With r2SCAN on HSE06 geometries, we obtain for a Tc-on-Zr substitution in monoclinic zirconia (P21/c) (charge +1, spin 1, about C1 symmetry, nucleus: O with 1 Tc at 2.13 Å, 3 Zr at 2.20 to 2.31 Å and 1 O at 2.42 Å, 2.13 Å from the atom with the most spin) a ¹⁷O nuclear quadrupole coupling e²Qq/h of -4.18 MHz and a local spin population from Voronoi analysis of 0.002 electrons.
Calculations on a Sn-on-Hf substitution neighboring a W-on-Hf substitution in baddeleyite-type hafnium oxide (charge -2, spin 1, about C1 symmetry, nucleus: O with 1 W at 1.99 Å, 1 Hf at 2.04 Å and 1 Sn at 2.28 Å, 1.99 Å from the atom with the most spin) with r2SCAN on HSE06 geometries (remark: the sign means little, as η is near 1) yield a ¹⁷O nuclear quadrupole coupling e²Qq/h of -2.16 MHz.